When Cr4Cu2CN in Pmm2, No. 25 (uniaxial strain ε = -0.75% along [001]) is calculated with DFT (PBEsol), the unit cell dimension a is 2.717 Å, the lattice parameter b is 3.870 Å, the lattice parameter c is 7.683 Å, the mass density is 7.422 g/cc, the avg. NN distance rNN is 2.023 Å and the shortest C nearest-neighbour distance is 1.870 Å.